Computed values

Compound	Symmetry	System	Theory	Remark	Energy of substitution [eV]
Ru2PtGa4	I4/mmm	Ir substituting for Pt, 1 in 4	GGA-PBEsol	-	0.09
Sn2Si5	P1	aluminum substituting for silicon (site 10 of 10), 1 in every 20 substituted	LDA	-	0.34
monoclinic arsenic tritelluride	-	cadmium substituting for arsenic (6-fold site), 1 in every 12 substituted	optB88-vdW	doubtful: it includes the strain energy of another functional's geometry	-0.34
AgNiTe2	R-3m	magnesium substituting for silver, 1 in every 7 substituted	GGA-PBEsol	-	-0.96
stannite Cu2HgSnTe4	-	antimony substituting for tin, 1 in every 4 substituted	GGA-PBEsol	-	0.88
CaZr3N4	P63/mmc	hafnium substituting for zirconium (site 2 of 2), 1 in every 18 substituted	PET-OMAD-S (machine-learned potential)	-	-0.14
silver tricyanomethanide (AgC4N3)	Ima2	mercury substituting for silver, 1 in every 4 substituted	rVV10	doubtful	1.16
Y5AgZn2	Fmmm	Al substituting for Zn, 1 in 8	GGA-PBEsol	-	-0.16